DFT results

Crystal & Space group & Case & Method & Result \\
\hline
CaPd2Au4 & I4/mmm & - & DFT (r2SCAN) & shear modulus 34.5 GPa; Young's modulus 94.8 GPa; Poisson ratio 0.37; density 13.3 g/cm³; hydrostatic bulk modulus 125 GPa; universal anisotropy index 0.96 \\
Fe3Co & Cmmm & - & DFT (r2SCAN) & reflectance (450 nm) 52 %; reflectance (550 nm) 54 %; reflectance (633 nm) 57 %; reflectance (650 nm) 58 % \\
LaIrGeO & P4/nmm & - & DFT (r2SCAN) & mean Bader charge (La) 2.01 e; mean Bader charge (Ir) -0.75 e; mean Bader charge (Ge) 0.09 e; mean Bader charge (O) -1.35 e \\
Ba2AuAt & R-3m & - & r²SCAN+rVV10 & mean Bader basin volume (Ba) 31.8 Å³; mean Bader basin volume (Au) 46.4 Å³; mean Bader basin volume (At) 58.3 Å³ \\
C13H16AgBrN2 & P-1 & - & r²SCAN+rVV10 & electron mass (at 15° from [1−10]) 5.3 m_e; electron mass (at 13° from [10−1]) 12 m_e; electron mass (at 14° from [111]) 17 m_e \\
Hg2GaCl & P21/m & - & r²SCAN+rVV10 & resistivity times mean free path along worst axis 483 ×10⁻¹⁶ Ω m² \\
ZnMnF4 & C2/c & - & r²SCAN+U & bulk over shear modulus 2.44; longitudinal sound speed 4.72 km/s; transverse sound speed 2.43 km/s; mean sound speed 2.72 km/s; Debye temperature 358 K; minimum lattice thermal conductivity 1.0 W/(m K) \\
PdP2S6 & C2 & - & r²SCAN+rVV10 & electron mass (at 4° from a) 0.55 m_e; electron mass (along b) 1.1 m_e; electron mass (at 4° from the normal to the ab plane) 1.4 m_e \\
MnNbRhSe4 & Cm & - & DFT (r2SCAN) & field gradient Vzz (Nb) 4.81 ×10²¹ V/m²; field gradient's asymmetry (Nb) 0.64; quadrupole coupling size (Nb) 37.2 MHz; highest NQR line (Nb) 6.00 MHz \\
CsSnI3 & P4/mbm & 119Sn Mössbauer spectrum & r²SCAN+rVV10 & isomer shift against CaSnO3 or SnO2 (Sn) 3.85 mm/s; quadrupole splitting (Sn) -0.04 mm/s; field gradient Vzz (Sn) 0.45 ×10²¹ V/m²; field gradient's asymmetry (Sn) 0.00 \\
Ge5SeS4 & C2/m & - & hybrid DFT (HSE06) & calculated band gap 0.1 eV \\
YZrIr4 & F-43m & - & DFT (r2SCAN) & electrons per atom (filled shells, Y 4d) 2.2; band centre from the Fermi level (filled shells, Y 4d) -3.25 eV; electrons per atom (filled shells, Zr 4d) 2.9; band centre from the Fermi level (filled shells, Zr 4d) -2.84 eV; electrons per atom (filled shells, Ir 5d) 7.9; band centre from the Fermi level (filled shells, Ir 5d) -3.42 eV \\
Sc3ZrPt4 & I4/mmm & - & DFT (r2SCAN) & absorption of a small sphere in water (400 to 700 nm) 30 μm²/μm³; absorption of a small sphere in water (700 to 1350 nm) 5.7 μm²/μm³ \\
Mg3Ag7Ga2 & I4/mmm & - & DFT (r2SCAN) & states at the Fermi level per eV per atom of its element (Ag 4d) 0.039; states at the Fermi level per eV per atom of its element (Ga 4s) 0.073; states at the Fermi level per eV per atom of its element (Ga 4p) 0.54 \\
Au2InGaO6 & C2/c & - & DFT (r2SCAN) & field gradient Vzz (In) 18.0 ×10²¹ V/m²; field gradient's asymmetry (In) 0.42; quadrupole coupling size (In) 336 MHz; highest NQR line (In) 55.3 MHz; field gradient Vzz (Ga) 9.05 ×10²¹ V/m²; field gradient's asymmetry (Ga) 0.04 \\
C8H5ClN4 & P-1 & - & hybrid DFT (HSE06) & calculated band gap 3.9 eV \\